Pt5Sn (space group Cmmm) was studied in PBEsol, where its density of states within about 0.4 eV of the Fermi level equals 0.794 states/eV per atom. PtCoRh4Al6 (space group Amm2) was studied in GAM, where its density of states within about 0.4 eV of the Fermi level equals 0.381 states/eV per atom. Mg4PdPtH8 (space group Cmmm) was studied in HSE06, where its density of states within about 0.4 eV of the Fermi level equals 0.073 states/eV per atom. ZrTi2Pd5 (space group Imm2) was studied in PBEsol, where its density of states within about 0.4 eV of the Fermi level equals 0.717 states/eV per atom and its highest zone-centre vibration of the computed cell equals 258.9 cm⁻¹. A neutral palladium interstitial in Y4Pd3Cu (space group Pmm2) (32 atoms per supercell) was studied in HSE06, where its density of states within about 0.4 eV of the Fermi level equals 0.550 states/eV per atom. Hf4SiGe3 (space group Pm-3m) was studied in PBEsol, where its density of states within about 0.4 eV of the Fermi level equals 0.282 states/eV per atom, its shear modulus (Hill average) equals 45.84 GPa, its Young's modulus (Hill average) equals 122.7 GPa, its highest zone-centre vibration of the computed cell equals 331.1 cm⁻¹, its energy of mixing from HfSi and HfGe in the Fm-3m structure equals 1.524 meV/atom and its Poisson's ratio (Hill average) equals 0.339. A neutral antimony-site vacancy in SrAu4Sb (space group F-43m) (24 atoms per supercell) was studied in LDA, where its density of states within about 0.4 eV of the Fermi level equals 0.361 states/eV per atom. A substitutional cadmium impurity at the silicon site in fluorite-type cobalt disilicide (space group Fm-3m) (25% Cd substitution) was studied in TPSS, where its density of states within about 0.4 eV of the Fermi level equals 0.586 states/eV per atom. Within HSE12s, Rh7Ga (space group Fm-3m) is found to have a density of states within about 0.4 eV of the Fermi level of 0.639 states/eV per atom. Within SCAN+rVV10, ScHf2Si2 (space group P4/mbm) is found to have a density of states within about 0.4 eV of the Fermi level of 0.757 states/eV per atom. CsVAs2S7 (space group C2) was studied in PBEsol, where its density of states within about 0.4 eV of the Fermi level equals 0.330 states/eV per atom, its spin polarisation near the Fermi level equals 43.90 % and its largest spin moment on one atom equals 1.357 μB. Within r2SCAN, Zn substituting for Ag (site 2 of 5) in Ag5CuSn2 (space group Fmm2) (1 in 20) is found to have a density of states within about 0.4 eV of the Fermi level of 0.250 states/eV per atom. Hf3Rh2NiInAl2 (space group Cm) was studied in WC, where its density of states within about 0.4 eV of the Fermi level equals 0.493 states/eV per atom. Within r2SCAN, TaRh3Co3Al (space group Amm2) is found to have a density of states within about 0.4 eV of the Fermi level of 0.955 states/eV per atom. Mn substituting for Ni in FeNiSe4 (space group C2/m) (1 in 6) was studied in rVV10, where its density of states within about 0.4 eV of the Fermi level equals 0.728 states/eV per atom, its spin polarisation near the Fermi level equals -40.62 %, its net spin moment of the cell equals 11.11 μB and its largest spin moment on one atom equals 2.755 μB. HfNiSi2 (space group P4/nmm) was studied in r2SCAN, where its density of states within about 0.4 eV of the Fermi level equals 0.574 states/eV per atom. Within PBEsol, a neutral magnesium antisite on the gold site in MgScAu2 (space group Fm-3m) (64 atoms per supercell) is found to have a density of states within about 0.4 eV of the Fermi level of 0.521 states/eV per atom. Within rev-vdW-DF2, a substitutional titanium impurity at the scandium site (next to 10 Cu and 8 Ni) in Sc2Ni5Cu5 (space group Pmmm) (on 1 of 4 sublattice sites) is found to have a density of states within about 0.4 eV of the Fermi level of 0.819 states/eV per atom. Within HSE06, a neutral copper interstitial in TlMnVCl6 (space group P312) (27 atoms per supercell) is found to have a density of states within about 0.4 eV of the Fermi level of 0.171 states/eV per atom, a spin polarisation near the Fermi level of 100 %, a net spin moment of the cell of 22 μB and a largest spin moment on one atom of 4.582 μB. A neutral Ge-on-W antisite (next to 3 Ge and 7 Si) in VW4Ge2Si8 (space group Fmm2) (45-atom cell) was studied in r²SCAN+SOC, where its density of states within about 0.4 eV of the Fermi level equals 0.193 states/eV per atom. A substitutional lanthanum impurity at the yttrium site in MgY2Ni9 (space group C2/m) (on 1 of 6 sublattice sites) was studied in AM05, where its density of states within about 0.4 eV of the Fermi level equals 1.050 states/eV per atom. A substitutional strontium impurity at the calcium site in Ca2In8Sn (space group Cmmm) (on 1 of 6 sublattice sites) was studied in HSE06, where its density of states within about 0.4 eV of the Fermi level equals 0.438 states/eV per atom. S substituting for P (8-fold site) in NiZrP2 (space group P4/nmm) (1 in 16) was studied in PBEsol, where its density of states within about 0.4 eV of the Fermi level equals 0.486 states/eV per atom. A substitutional zirconium impurity at the lanthanum site (site 1 of 2) in Ca3La3Sn4 (space group Amm2) (on 1 of 9 sublattice sites) was studied in r2SCAN, where its density of states within about 0.4 eV of the Fermi level equals 0.549 states/eV per atom.